DFT results

Q: What does PET-OMat-S (machine-learned potential) give for In4AlP2Sb3 (space group Imm2, #44)?
A: The elastic Debye temperature is 231.5 K.

Task: estimate the DFT-PBEsol result for the (110) face of SrZrPt2 (space group P4/mmm, #123) (t_film = 4.8 Å).
Answer: work function 2.98 eV

Task: estimate the SCAN+rVV10 result for Cd incorporated on the Al sublattice (4-fold site) in SrAl (space group Cmcm, #63) (site fraction 1/16) (remark: doubtful: it includes the strain energy of another functional's geometry).
Answer: substitution energy -0.32 eV

Q: What does DFT (LDA) give for a neutral Al vacancy in Cu5AlP (space group P4/mmm, #123) (28-atom supercell, referenced to the pure elements) (remark: doubtful: it includes the strain energy of another functional's geometry)?
A: The formation energy is 2.34 eV.